With vdW-DF3-opt2, we obtain for Al3Co4Ge4Si (No. 121) a volume of 14.4 Å^3/atom. Calculations on Ag3Au5Ti4 (No. 44) with PET-OMat-S (machine-learned potential) yield an E_f of -0.22 eV atom⁻¹. Calculations on a chlorine substitutional on tellurium in 1T-palladium ditelluride (substituted fraction x = 1/36) with vdW-DF3-opt1 yield an average DOS within approximately ±0.4 eV of the Fermi level of 0.501 states/eV per atom. Calculations on Ag6Co3Cu6Ru (No. 6) with DFT-PBEsol yield an average distance from Co to its 12 nearest neighbors of 2.644 Å and an average distance from Ru to its 12 nearest neighbors of 2.674 Å. With hybrid DFT (HSE06), we obtain for Cd3S3SeZn (010) (No. 8) (8.1 Å thick layer) an average nearest-neighbor distance of 2.417 Å, a slab thickness d between the centres of the outermost atoms of 6.745 Å and a closest atom–atom distance of 2.271 Å. With DFT-PBEsol, we obtain for AlCu2PtSc4 (11-20) (No. 166) (11.5 Å thick layer) an average DOS within approximately ±0.2 eV of the Fermi level of 0.818 states/eV per atom. With DFT (r2SCAN), we obtain for a lead substitutional on gallium (site 4 of 7) in Ga7N3P4 (No. 8) (substituted fraction x = 1/21) a substitution energy of 3.25 eV. Calculations on a neutral Mo vacancy in MoVSe4 (Pmma) (24-atom cell) with DFT (LDA) yield an average DOS within approximately ±0.4 eV of the Fermi level of 0.571 states/eV per atom, a total magnetic moment per cell of 0.001 μ_B and a largest single-site spin moment (m_max) of 0.001 μ_B. With DFT (r2SCAN), we obtain for H4PtSr (No. 71) an electron effective mass of 0.30 m0. With r2SCAN+D4, we obtain for Ga2Si2O7 (C2/m) a hole effective mass (harmonic mean over directions) of 1.601 m0. With hybrid DFT (HSE06), we obtain for Pd8SSe (No. 81) (remark: doubtful: it includes the strain energy of another functional's geometry) an E_f of -0.34 eV atom⁻¹. With DFT (LDA), we obtain for AlCu3 (No. 59) an average DOS within approximately ±0.4 eV of the Fermi level of 0.286 states/eV per atom. With HISS, we obtain for AlLaMgPd2 (100) (No. 129) (12.8 Å thick layer) a vacuum work function of 3.48 eV. With WC, we obtain for Hg4SSe3 (No. 25) a calculated gap between the highest occupied and lowest unoccupied levels of 0.000 eV. Calculations on a neutral palladium vacancy defect (site 4 of 4) in MoPd6Ti (No. 25) (relative to the pure elements, supercell of 32 atoms) with hybrid DFT (HSE06) (remark: doubtful: it includes the strain energy of another functional's geometry) yield a ΔE_f of 2.31 eV. With MS1, we obtain for AlMgPd2 (No. 123) (remark: doubtful: the cell and its end members may not have kept one structure) an excess enthalpy over a mechanical mixture of Pm-3m PdAl and Pm-3m PdMg of -19.87 meV atom⁻¹. Calculations on SZn2Zr4 (No. 12) with DFT (LDA) yield an average DOS within approximately ±0.2 eV of the Fermi level of 0.923 states/eV per atom. Calculations on CuPd2Sc (100) (No. 139) (8.0 Å thick layer) with DFT-PBEsol yield a calculated band-gap energy of 0.00 eV. With r2SCAN+D3(BJ), we obtain for a sheet of ZrS2 (R-3m) (1 layer) a hole effective mass (harmonic mean over directions) of 0.281 m0. With MS-B86bl, we obtain for a neutral gold vacancy defect in Al4AuPt (No. 123) (relative to the pure elements, supercell of 24 atoms) a ΔE_f of 3.13 eV. With DFT (r2SCAN), we obtain for GePdTi (11-20) (No. 187) (4.3 Å thick layer) an average nearest-neighbor distance of 2.609 Å, a slab thickness d between the centres of the outermost atoms of 2.408 Å and a closest atom–atom distance of 2.562 Å. Calculations on neutral antisite nitrogen on the gallium sublattice (site 1 of 3) in Al3As5Ga3N (No. 6) (relative to the pure elements, supercell of 24 atoms) with PET-OMAD-S (machine-learned potential) yield a ΔE_f of 3.31 eV. With DFT (LDA), we obtain for a beryllium substitutional on bismuth (6-fold site) in bismuth orthoniobate (No. 2) (substituted fraction x = 1/4) (remark: doubtful: it includes the strain energy of another functional's geometry) a substitution energy of -0.24 eV. With SevenNet-l3i5 (machine-learned potential), we obtain for Fe2Mn5Ni3 (No. 123) an E_f of -0.02 eV atom⁻¹.